Computed values

HfS2BrCl (P1) | PET-MAD-S 1.6+D3(BJ) (machine-learned potential) | formation energy: -1.59 eV atom⁻¹
BiVO5 (C2/c) | BLYP (remark: doubtful: it includes the strain energy of another functional's geometry) | formation energy: -1.54 eV atom⁻¹